Computed values

| compound | theory | misfit strain for the best simple symmetry-preserving match to hexagonal BN(0001) [%] |
|---|---|---|
| CdI2-type CoBr2 | r2SCAN meta-GGA | 15.6 |